DFT results

- Nb_6 on unpassivated Si(100) p(2×2) (buckled-dimer reconstruction), putative global minimum, unreacted with the surface: PBEsol (remark: the same calculation in r2SCAN+rVV10 missed its lab check; an atom lies within the surface; rests on an intact structure that is metastable against reacting with the surface; the program warned about an electronic state; the flat form isn't level) per-atom atomisation energy of the adsorbed cluster into gas-phase atoms, leaving the clean slab 7.12 eV